DFT results

r2SCAN+D3(BJ) predicts that Nb3PtS8 (P-3m1, trigonal) has a volume per atom of 19.6 Å^3/atom.

HSE06 gives a neutral N monovacancy in AlB3N4 (P-43m, cubic) (64-atom host supercell, chemical potentials taken from the elemental phases) (remark: doubtful: it includes the strain energy of another functional's geometry) a formation energy E_f of 5.22 eV.